## adsorbate-free Cu (111) facet, O atom (bonded to C, and to 3 Cu of the surface) of intact adsorbed OCH3, coverage 1.14 per nm²
RPBE ΔSCF on r²SCAN+rVV10 geometries results
remark: not checked against measurements
core-level O 1s binding-energy shift (relative to O bonded to 2 H in gaseous H2O, after adding the adsorbate-free surface's work function): -4.31 eV

## unterminated 4H-SiC(112̄0) surface, O atom (in CH3O; bonded to C, and to Si of the surface) of reacted MeOH (split into CH3O (on Si) and H (on C)), coverage 0.93 per nm²
r²SCAN ΔSCF on r²SCAN+rVV10 geometries results
remark: not checked against measurements; other products may be lower
core-level O 1s binding-energy shift (relative to O bonded to H and C in gaseous MeOH): -2.46 eV
initial-state part of the O 1s shift (relative to O bonded to H and C in gaseous MeOH): 0.25 eV
final-state (screening) part of the O 1s shift (relative to O bonded to H and C in gaseous MeOH): -2.71 eV

## amorphous gallium-zinc oxide (1:2 Ga:Zn), O atom (neighbours Zn at 1.87 Å (which has 3 O), Zn at 2.01 Å (4 O), Zn at 2.03 Å (3 O), Zn at 2.03 Å (5 O); 2.61 Å from the defect) at an O vacancy holding one H (charge +1; as H on metal; the missing O was bonded to 4 Zn; nearest metals Zn at 1.7 Å, Zn at 1.9 Å, Zn at 2.1 Å, Zn at 2.4 Å and Zn at 3.4 Å)
HSE06 ΔSCF on r²SCAN geometries results
remark: not checked against measurements; a learned potential made the glass; without the cell's charged background, about 0.2 eV higher per unit of positive charge
core-level O 1s binding-energy shift (relative to its element's mean in the defect-free film): 0.43 eV

## cubic scandia [Ia3̄, no. 206], Zr dopant on a Sc site, charge -1, on the Sc site with 6 O at 2.08 to 2.16 Å, atom: O with 3 Sc at 2.08 to 2.16 Å and 1 Zr at 2.35 Å, 2.4 Å from the defect
HSE06 ΔSCF on r²SCAN geometries results
remark: such values missed their lab check
core-level O 1s binding-energy shift (relative to the perfect crystal): -0.41 eV

## amorphous indium-gallium oxide (3:1 In:Ga), O atom (neighbours Ga at 1.87 Å (which has 5 O), Ga at 1.92 Å (4 O), In at 2.33 Å (6 O), In at 2.45 Å (6 O); 1.84 Å from the defect) at an O vacancy (charge +2; the missing O was bonded to 3 In and 1 Ga; nearest metals In at 2.1 Å, Ga at 2.4 Å, In at 2.5 Å, In at 2.7 Å and Ga at 3.3 Å)
r²SCAN ΔSCF results
remark: not checked against measurements; a learned potential made the glass; without the cell's charged background, about 0.2 eV higher per unit of positive charge
core-level O 1s binding-energy shift (relative to its element's mean in the defect-free film): 0.55 eV

## HfO2/SiO2 on Si0.75Ge0.25(001) strained to Si, O atom (bonded to 2 Si at 1.58 to 1.74 Å with an angle of 141°; 2.7 Å from the defect's centre; 2.5 Å into the amorphous SiO2 from the Si0.75Ge0.25/SiO2 interface at the channel's upper face) at a Si dangling bond (backed by one Ge, one O and one Si) with added O (charge -1; 0.3 Å into the amorphous SiO2 from the Si0.75Ge0.25/SiO2 interface at the channel's upper face) in a stack
PBEsol ΔSCF on HSE06 geometries results
remark: atoms' shifts narrowly missed their lab check; one small model of the interface; the alloy is an ordered stand-in
core-level O 1s binding-energy shift (relative to the mean line inside the amorphous SiO2 on the channel's upper face without the defect): -1.70 eV
initial-state part of the O 1s shift (relative to the mean line inside the amorphous SiO2 on the channel's upper face without the defect): -1.48 eV
final-state (screening) part of the O 1s shift (relative to the mean line inside the amorphous SiO2 on the channel's upper face without the defect): -0.22 eV

## orthorhombic Hf₀.₅Zr₀.₅O₂(100) film on an amorphous SiO₂ substrate, O atom (bonded to 1 Si at 1.61 Å, 1 Hf at 2.17 Å and 1 Zr at 2.35 Å; 4.1 Å from the defect's centre; 0.1 Å into the amorphous SiO2 from the interface) at an O vacancy (charge +2; 3.0 Å into the orthorhombic Hf0.5Zr0.5O2 from the interface) in a stack
HSE06 ΔSCF results
remark: atoms' shifts narrowly missed their lab check; one small model of the interface; the alloy is an ordered stand-in
core-level O 1s binding-energy shift (relative to the same atom without the defect): 1.35 eV

## cubic Y2O3 [Ia-3], Hf on Y's site, charge -1, on the Y site with 6 O at 2.25 to 2.33 Å, atom: O with 3 Y at 2.19 to 2.27 Å and 1 Hf at 2.76 Å, 2.8 Å from the defect
HSE06 ΔSCF on r²SCAN geometries results
remark: such values missed their lab check
core-level O 1s binding-energy shift (relative to the perfect crystal): -0.82 eV

## A-lanthana, O–Ge defect pair (Oᵢ–Ge(La)), charge -1, on the O site with 4 La at 2.37 to 2.45 Å, atom: O with 4 La at 2.30 to 2.63 Å and 3 O at 2.84 to 2.87 Å, part of the defect
HSE06 ΔSCF on r²SCAN geometries results
remark: such values missed their lab check
core-level O 1s binding-energy shift (relative to the mean over O's sites in the perfect crystal): -0.13 eV

## (101) surface of α-cristobalite SiO₂ with a single-silanol density of 4.9 nm⁻², O atom (bonded to W; one of 2 alike) of intact adsorbed WO2Cl2, coverage 0.61 per nm²
PBEsol ΔSCF on r²SCAN+rVV10 geometries results
remark: not checked against measurements
core-level O 1s binding-energy shift (relative to O bonded to W in gaseous WO2Cl2): -0.89 eV

## Si₄O₅N₂ on (001)-oriented Si, O atom (bonded to 3 Si at 1.77 to 1.93 Å; 2.6 Å from the defect's centre; 0.6 Å into the Si from the interface) at interstitial H (charge +1; 0.1 Å into the Si from the interface) in a stack
HSE06 ΔSCF results
remark: atoms' shifts narrowly missed their lab check; one small model of the interface; includes a wider rearrangement of the stack; atoms move off their sites; includes this model's interface dipole
core-level O 1s binding-energy shift (relative to the mean line inside the amorphous Si4O5N2 without the defect): 1.17 eV

## amorphous Al2O3 on amorphous SiO2, O atom (bonded to 3 Al at 1.76 to 1.82 Å; 2.6 Å from the defect's centre; 2.9 Å into the amorphous Al2O3 from the interface) at an O vacancy (charge 0; 5.2 Å into the amorphous Al2O3 from the interface) in a stack
r²SCAN ΔSCF on HSE06 geometries results
remark: atoms' shifts narrowly missed their lab check; one small model of the interface
core-level O 1s binding-energy shift (relative to the same atom without the defect): 0.05 eV

## a-InGaZnO₄ model prepared by cooling at 3 K/ps, O atom (neighbours Ga at 1.84 Å (which has 4 O), Ga at 1.85 Å (4 O), Zn at 2.06 Å (5 O); H at 2.27 Å; 2.27 Å from the defect) at an O vacancy with one H 2.9 Å away (charge -1; as H on metal; the missing O was bonded to 3 In; the metals nearest to the vacant site are In at 1.9 Å, In at 1.9 Å, In at 2.0 Å, Zn at 2.9 Å and Ga at 3.5 Å)
r²SCAN ΔSCF results
remark: not checked against measurements; a learned potential made the glass; metals trap two of the electrons, and in HSE06 such forms are almost never as stable as charge +1; includes a lasting rearrangement of the glass; without the cell's charged background, about 0.2 eV higher per unit of positive charge
core-level O 1s binding-energy shift (relative to its element's mean in the defect-free film): -0.09 eV

## amorphous indium-zinc oxide (2:1 In:Zn), O atom (of a hydroxyl; neighbours Zn at 2.08 Å (which has 5 O), In at 2.17 Å (6 O), In at 2.32 Å (6 O); H at 0.981 Å; 0.98 Å from the defect) at interstitial H (charge -1; as a hydroxyl; nearest metals In at 2.2 Å, In at 2.5 Å, Zn at 2.5 Å, In at 2.9 Å and Zn at 3.2 Å)
HSE06 ΔSCF on r²SCAN geometries results
remark: a learned potential made the glass; it may ionize in a larger cell; metals trap two of the electrons, and in HSE06 such forms are almost never as stable as charge +1; without the cell's charged background, about 0.2 eV higher per unit of positive charge
core-level O 1s binding-energy shift (relative to its element's mean in the defect-free film): 1.07 eV

## adsorbate-free W (110) facet, O atom (in C8H10O2Ru; bonded to C, and to W of the surface) of the adsorbed product of the step Ru(dmbd)(CO)3 → Ru(dmbd)(CO)2* + CO* (dmbd = 2,3-dimethylbutadiene), coverage 0.88 per nm²
PBEsol ΔSCF on r²SCAN+rVV10 geometries results
remark: not checked against measurements; the product may have lower forms
core-level O 1s binding-energy shift (relative to O bonded to C in gaseous Ru(dmbd)(CO)3, after adding the adsorbate-free surface's work function): -3.40 eV

## SiO₂/Si(001) stack stretched biaxially by 1.5%, O atom (bonded to 2 Si at 1.63 Å with an angle of 151°; 6.0 Å from the defect's centre; 5.0 Å into the amorphous SiO2 from the other interface) at interstitial H (charge +1; 4.7 Å into the amorphous SiO2 from the interface) in a stack
r²SCAN ΔSCF on HSE06 geometries results
remark: atoms' shifts narrowly missed their lab check; one small model of the interface
core-level O 1s binding-energy shift (relative to the same atom without the defect): 0.46 eV